{"compound": "InGa2AlAs4", "space_group": "Amm2", "method": "r2SCAN meta-GGA", "volume [Å³/atom]": 24.2}